Simulation summary

Compound & Functional & Volume [Å³ per atom] \\
\hline
double perovskite Ba2CaTeO6 & HSE06 & 14.8 \\